We ran r2SCAN on Sc4GaSnN (space group Cmcm) and found that its D(EF) is 0.098 per eV per atom. When HfZrPd4Ga2 (space group P-6m2) is calculated with r2SCAN, the absorptive part ε2 of the interband dielectric function averaged from 800 to 2500 nm is 20. When ScInS3 (space group Cmc2_1) is calculated with r²SCAN+rVV10 shifted to the HSE06 gap, the refractive index n (λ → ∞) is 2.47, the ε∞ is 6.10, the refractive index at 589 nm is 2.64, the zero-frequency electronic birefringence Δn(0) is 0.195, the birefringence at 589 nm is 0.244 and the Abbe number Vd is 10. When Hg4BeSe5 (space group I-4) is calculated with r²SCAN+rVV10, the average QTAIM charge of Hg is 0.44 e, the average QTAIM charge of Be is 1.63 e and the average QTAIM charge of Se is -0.67 e. When Ag2PdCr2O6 (space group C2/m) is calculated with r²SCAN+U shifted to the HSE06 gap, the refractive index n (λ → ∞) is 2.40, the ε∞ is 5.75, the refractive index at 589 nm is 2.58, the zero-frequency electronic birefringence Δn(0) is 0.192, the birefringence at 589 nm is 0.253 and the optical absorption edge at 1 μm⁻¹ (direct transitions only) is 2.80 eV. We ran r2SCAN on Nb5Ru4Si4 (space group I4/m) and found that its mean atoms-in-molecules (AIM) basin volume for Nb is 15.0 Å³, its mean atoms-in-molecules (AIM) basin volume for Ru is 15.5 Å³ and its mean atoms-in-molecules (AIM) basin volume for Si is 14.8 Å³. When C6H3ClF5N (space group P-1) is calculated with r²SCAN+rVV10, the mean atoms-in-molecules (AIM) basin volume for C is 8.2 Å³, the mean atoms-in-molecules (AIM) basin volume for H is 2.4 Å³, the mean atoms-in-molecules (AIM) basin volume for N is 12.7 Å³, the mean atoms-in-molecules (AIM) basin volume for Cl is 33.4 Å³ and the mean atoms-in-molecules (AIM) basin volume for F is 15.7 Å³. We ran r2SCAN on the 237Np Mössbauer spectrum of Cu2NpIrO8 (space group Cmmm) and found that its Np isomer shift relative to NpAl2 is -59 mm/s. We ran r2SCAN on Sr2Pd6BAs (space group R-3m) and found that its compression modulus is 105 GPa. When Pt5GeAs (space group P4/mmm) is calculated with r2SCAN, the Pt–As nearest-neighbor distance is 2.54 Å and the Pt–Ge nearest-neighbor distance is 2.78 Å. We ran r2SCAN on the 99Ru Mössbauer spectrum of Ti6Ru5Ir (space group Immm) and found that its average isomer shift relative to Ru metal is 0.01 mm/s. When DyPSeS3 (space group P-1) is calculated with r²SCAN+rVV10, the average QTAIM charge of Dy is 1.95 e, the average QTAIM charge of P is 1.34 e, the average QTAIM charge of Se is -0.63 e and the average QTAIM charge of S is -0.89 e.